tetragonal NdAg₂Si₂ [No. 139] was studied in r2SCAN meta-GGA, where its λ_ep equals 0.22, its proportion of the total e-ph coupling strength λ carried by the three lowest-lying branches equals 18 %, its T_c (superconducting, no 4f moments) equals 0.00 K, its anisotropic-gap critical temperature with the 4f electrons treated as non-magnetic equals 0.00 K, its renormalized Sommerfeld coefficient γ_0(1 + λ_ep) equals 3.0 mJ/(K² mol of formula units) and its D(E_F) including both spins equals 0.21 per eV per atom.
rhombohedral ordered Hf₀.₅Ti₀.₅N [No. 166] was studied in PBEsol+SOC, where its λ_ep equals 0.69, its proportion of the total e-ph coupling strength λ carried by the three lowest-lying branches equals 29 %, its T_c equals 7.8 K, its anisotropic T_c equals 8.5 K, its T_c^McMillan equals 8.8 K and its critical temperature T_c estimated with the Allen–Dynes equation equals 9.1 K.